We ran r²SCAN+rVV10 on the band of the C-C stretch of CH3 bonded to C (mixed with the N-C stretch of CH2 bonded to C and N; rock of CH3 bonded to C; the lower in wavenumber of 2 such; one mode per cell) at the reacting site before the step O-Hf(NEtMe)(OH)2* + H2O → O-Hf(OH)3* + HNEtMe (earlier: Hf(NEtMe)4 binds at O-H and loses NEtMe as HNEtMe, then H2O replaces the grafted group's NEtMe with OH, releasing HNEtMe (twice)) on OH-terminated α-cristobalite SiO$_2$(101) with 4.9 single Si-OH groups per nm² (1.6 nm² cell) (remark: not checked against measurements) and found that its integrated IR absorption intensity per cell, polarised along the surface normal is 23 km/mol.